{"formula": "4H-SiC", "case": "N incorporated on the C sublattice, 4H, q = +1, point group C3v", "xc": "DFT (r2SCAN)", "mean distance from N to 4 Si neighbours (for the defect's N) [Å]": 1.910, "net spin moment [μB]": 0}